Simulation summary

Q: What does Boltzmann equation in PET-MAD, on a structure that the potential relaxed and DFT didn't give for CaPtO2 (C2/m) (temperature: 300)?
A: The average phonon thermal conductivity at 300 K from Boltzmann transport with an ML potential is 21.04 W m⁻¹ K⁻¹, the largest eigenvalue of the κl tensor at 300 K (MLIP + BTE) is 40.43 W m⁻¹ K⁻¹, the MLIP-BTE phonon thermal conductivity at 300 K, minimised over all directions is 8.11 W m⁻¹ K⁻¹, the highest-to-lowest directional ratio of lattice thermal conductivity κl at 300 K obtained by solving the BTE with a machine learning potential (MLP) is 4.98, the mean lattice contribution to the thermal conductivity at 300 K with all elements monoisotopic (Boltzmann equation, machine-learnt potential) is 21.23 W m⁻¹ K⁻¹ and the MLIP-BTE average phonon linewidth normalized by frequency at 300 K is 1.54 %.

Task: estimate the Boltzmann equation in r2SCAN result for ZnSi2Se (R3m) (temperature: 300, grain: 20).
Answer: BTE-calculated mean phonon thermal conductivity κph at 300 K using the r²SCAN functional 22.59 W m⁻¹ K⁻¹, lattice thermal conductivity along the least conductive direction at 300 K (BTE, r2SCAN) 17.83 W m⁻¹ K⁻¹, max/min LTC anisotropy at 300 K (DFT-r2SCAN + BTE) 1.40, mean relative spectral width of the phonon modes at 300 K from Boltzmann transport theory at the r²SCAN level 0.68 %, coherence fraction κC/(κP + κC) at 300 K from r2SCAN BTE calculations 0.29 % and r2SCAN orientationally averaged lattice thermal conductivity κ_lat for 20 nm grains at 300 K 5.9 W m⁻¹ K⁻¹

Q: What does HSE06 give for GeSiB5 (C2)?
A: The calculated lowest direct bandgap is 2.63 eV.

Q: What does vdW-DF-cx give for RhBi3 (Pnma)?
A: The volume is 26.5 Å³ per atom.

Task: estimate the r²SCAN result for Lu4Li3Na3O9(10-3) (P2_1/m).
Answer: surface energy γ 0.84 J m-2

Q: What does r2SCAN, harmonic give for V2Ru4CuGe (P4/mmm) (element: Ge)?
A: The minimum optical phonon frequency at q = 0 (r2SCAN, imaginary given as negative) is 77 cm^-1, the largest vibrational wavenumber at the Brillouin-zone centre (r2SCAN, LO shift omitted) is 303 cm^-1, the r2SCAN frequency of the softest cell-doubling mode (imaginary shown as negative) is -15 cm^-1, the r2SCAN imaginary soft-mode frequency (most negative value, 0 if none) is -15 cm^-1 and the maximum phonon wavenumber at the r2SCAN level is 303 cm^-1.

Task: estimate the r²SCAN result for Mn3P (I4mm).
Answer: formation energy per atom -0.20 eV atom⁻¹

Task: estimate the r²SCAN result for the (110) surface of TiRe2Al (Fm-3m).
Answer: workfunction 4.27 eV